CdF2 surface with (111) orientation, reaction Cd(hfac)* + F* → Cd vacancy + CdF(hfac)(g) at a top Cd atom (originally bonded to 7 F), 1.50 nm² supercell / ωB97M-V//r2SCAN+rVV10 (remark: not checked against measurements) / energy required for desorption of the etch product 4.31 eV
MgF2 surface with (110) orientation, reaction Mg(NH3)* + 2 F* → Mg vacancy + MgF2(NH3)(g) at a top Mg atom (originally bonded to 5 F), 1.58 nm² supercell / HSE06-D3(BJ)//r2SCAN+rVV10 (remark: not checked against measurements) / energy required for desorption of the etch product 6.07 eV